First-principles data

tetragonal MgF₂, W at an interstitial site | r2SCAN meta-GGA | minimum W–F interatomic distance in charge state -2 2.30 Å